DFT results

harmonic transition-state theory on r²SCAN+rVV10//rev-vdW-DF2 gives CH2CC* dissociation into CH2C* and C* on the Ru/Si-terminated (110) surface of CsCl-type RuSi (remark: the same calculation in rev-vdW-DF2 missed its lab check on barriers) a log10 of the forward rate constant in s⁻¹ at 200 °C of -2.2, a log10 of the forward rate constant in s⁻¹ at 300 °C of 0.3, a log10 of the forward rate constant in s⁻¹ at 400 °C of 2.1 and a log10 of the reverse rate constant in s⁻¹ at 300 °C, per site at unit coverages of 0.6.

transition-state theory on r²SCAN+rVV10 gives bis(cyclopentadienyl)ruthenium adsorbed on a full inhibitor layer of butanal (bound by butanal → C4H7O* + ½ H2; 5.6 per nm²), less one molecule per cell, on clean TiN(100) surface (1.78 nm² slab cell, gas phase at 10 Pa) (remark: not checked against measurements; with estimated vibrations) a log10 θ_eq of the intact molecule at 250 °C, neglecting reactions of -7.0.

ωB97X-D3(BJ) gives gaseous Si(SH)3⁺ (singlet, cation of: tris(sulfanyl)silicon) a stockholder (Hirshfeld) charge on Si of 0.44 e and a Hirshfeld charge q(SH) of each sulfanyl ligand of 0.19 e.

HSE06 on r²SCAN geometries gives a Ga atom (bonded to 5 O; to 4 O without the defect; 3.80 Å from the defect) at interstitial H (charge -1; as H on metal; nearest metals Ga at 1.7 Å, Ga at 1.8 Å, Ga at 3.2 Å, Ga at 3.3 Å and Ga at 3.6 Å) in amorphous gallium zinc oxide with an atomic Ga:Zn ratio of 2:1 (remark: such values missed their lab check; a learned potential made the glass; usually not the lowest form at this charge; includes a lasting rearrangement of the glass) a ⁷¹Ga C_Q of 24.0 MHz.